Q: What does r2SCAN+rVV10 give for a neutral bromine vacancy defect (v_Br) in NaSbBr4 in #15 (bromine-rich environment)?
A: The E_f is 2.07 eV.

Task: estimate the HSE06, of the electrons alone, at long wavelengths result for La2MgGeO6 in R-3.
Answer: Δn 0.037 and optical refractive index 2.028

Q: What does DFT (r2SCAN) give for the (0001) surface of Li8In3 in R-3m?
A: The r2SCAN E_ads(H2, molecular) is -0.05 eV.

Task: estimate the hybrid DFT (HSE06) result for B1 magnesium oxide.
Answer: calculated minimum direct band gap 6.54 eV
In experiments on MgO (Fm-3m), the band gap is 7.8 eV (direct).

Task: estimate the hybrid DFT (HSE06) result for CaNbO4 in #2.
Answer: ΔE_f -2.72 eV per atom

Task: estimate the DD-RSH-CAM with spin-orbit coupling result for defect chalcopyrite CdGa2S4 in I-4.
Answer: calculated minimum direct energy gap less the fundamental gap with the dielectric-dependent range-separated hybrid DD-RSH-CAM 0.00 eV

Task: estimate the the study of adsorption in the RPA (on RPBE's orbitals and structures) result for Zr2CuGe2(001) surface in #12 (sites: 2).
Answer: RPA energy of atop CO relative to its most stable non-atop site -0.17 eV

Task: estimate the B3LYP result for Ba7PdW8O32 in P1.
Answer: density 6.03 g/cm^3 and decomposition energy ΔE_d (compound minus competing phases) 31 meV per atom

Task: estimate the DFT (r2SCAN) result for GdPd2O4(211) surface in #88.
Answer: surface energy γ 1.41 J/m²

Q: What does r2SCAN+rVV10 with independent particles and HSE06's gap, at 589 nm give for palladium selenite in #12 (gap: HSE06, wavelength: 589, thickness: 500)?
A: The refractive index n at 589 nm (below the direct band gap) is 2.27 and the birefringence Δn at 589 nm for a photon energy below the direct gap is 0.347.

Task: estimate the DD-RSH-CAM with spin-orbit coupling result for Ba3SrNb2O9 in #164.
Answer: calculated energy band gap 5.69 eV

Q: What does r2SCAN+rVV10 give for Ga4Se3S in Cm?
A: The magnetic moment per atom is 0.00 μB per atom.